When SnHfO3 [Pm-3m] is calculated with TPSS, the average electron effective mass is 0.24 m_0.
When HgZn$_{4}$S$_{3}$Se$_{2}$ [No. 8] is calculated with WC (remark: doubtful: the gap is so narrow that the bands may be inverted), the average electron effective mass is 0.07 m_0.
When HfGeSi$_{2}$O$_{8}$ [No. 47] (at p = 5 GPa) is calculated with PBEsol, the average electron effective mass is 0.46 m_0.
We ran PBE on Hf$_{2}$Sn$_{3}$O$_{10}$ [No. 166] and found that its average electron effective mass is 0.31 m_0.
We ran PBEsol on Zr$_{2}$GeSiO$_{8}$ [No. 82] (remark: doubtful) and found that its average electron effective mass is 1.60 m_0.
We ran r2SCAN on ScInGa$_{2}$O$_{6}$ [No. 164] and found that its average electron effective mass is 0.32 m_0.
When Na$_{6}$AsPO$_{8}$ [No. 195] (at p = 7.5 GPa) is calculated with RPBE, the average electron effective mass is 0.49 m_0.
We ran r2SCAN on SiGeO4 [P21/c] and found that its average electron effective mass is 0.38 m_0.
When a sheet of WSSe (+4% uniaxial strain along a shortest lattice vector, other dimensions held) is calculated with PBEsol, the average electron effective mass is 0.29 m_0.
When MoCrO$_{6}$ [No. 38] ((001) in-plane biaxial strain of -0.75%) is calculated with PBEsol, the average electron effective mass is 0.87 m_0.
We ran PBEsol on ordered W$_{0.75}$Mo$_{0.25}$O$_{3}$ [No. 75] ((100) in-plane biaxial strain of -2.4%) (remark: doubtful) and found that its average electron effective mass is 0.24 m_0.
We ran LDA on CaSiO$_{3}$ (calcium metasilicate) [No. 62] and found that its average electron effective mass is 0.49 m_0.
When ordered Ga$_{0.5}$Al$_{0.5}$N [No. 156] (constrained to the InAlN$_{2}$ lattice) is calculated with PBEsol, the average electron effective mass is 0.16 m_0.
When WMoSe$_{3}$Te [No. 156] ((0001) in-plane biaxial strain of -1.2%) is calculated with LDA (remark: doubtful), the average electron effective mass is 0.51 m_0.
When TiSi$_{3}$C$_{4}$ [No. 156] is calculated with PBE, the average electron effective mass is 0.45 m_0.
We ran r2SCAN on cubic KBH4 [F-43m] (-2% uniaxial strain along [110]) (remark: doubtful) and found that its average electron effective mass is 0.65 m_0.